DFT results

1. Y3CBi(100) slab [P4/mbm], 6.9 Å thick: LDA (remark: doubtful: it includes the strain energy of another functional's geometry) surface energy 1.21 J/m²
2. Sc5Ru4In [P4/mmm], (110) surface, 6.8 Å film: LDA (remark: doubtful: it includes the strain energy of another functional's geometry) surface energy 2.15 J/m²
3. BaMgCuAs2(100) slab [I-4m2], 8.4 Å thick: WC (remark: doubtful: it includes the strain energy of another functional's geometry) surface energy 0.86 J/m²
4. Ti3Fe4Ga [P4/mmm], (110) surface, 6.2 Å film: SOGGA (remark: doubtful: it includes the strain energy of another functional's geometry) surface energy 2.76 J/m²
5. CsPdCl3(010) slab [Ibam], 13.6 Å thick: LDA (remark: doubtful: it includes the strain energy of another functional's geometry) surface energy 0.21 J/m²
6. Ba8Au2P [C2/m], (010) surface, 9.9 Å film: PBEsol surface energy 0.34 J/m²
7. NaSmTe2(11-20) slab [R-3m], 4.5 Å thick: PBEsol+SOC surface energy 0.50 J/m²
8. Au3Zn(11-20) slab [P-6m2], 5.8 Å thick: LDA (remark: doubtful: it includes the strain energy of another functional's geometry) surface energy 1.74 J/m²
9. Ru3Co2(10-10) slab [P-3m1], 6.8 Å thick: HSE06 (remark: doubtful: it includes the strain energy of another functional's geometry) surface energy 2.27 J/m²
10. Mg2HgZnSe4(100) slab [I-42m], 5.9 Å thick: PET-OMat-S+D3(BJ) (machine-learned potential) surface energy 0.97 J/m²
11. Sc5PdGa4(101) slab [P4/mmm], 13.0 Å thick: r²SCAN+SOC (remark: doubtful: it includes the strain energy of another functional's geometry) surface energy 1.56 J/m²
12. Ca3CrN3(001) slab [Cmcm], 12.5 Å thick: HSE06 (remark: doubtful: it includes the strain energy of another functional's geometry) surface energy 0.85 J/m²
13. FrInO2(110) slab [I-42d], 20.2 Å thick: HSE06 surface energy 0.67 J/m²
14. Cu7GaSi2(100) slab [I4/mmm], 4.0 Å thick: r2SCAN (remark: doubtful: the cells may differ in a second way, such as a distortion that only some of them made, so their differences needn't come from the stated change) surface energy 1.06 J/m²
15. TiTa2Mo(010) slab [Immm], 6.9 Å thick: r²SCAN+SOC surface energy 2.46 J/m²
16. In3Te(110) slab [P4/mmm], 11.1 Å thick: SevenNet-l3i5 (machine-learned potential) surface energy 0.17 J/m²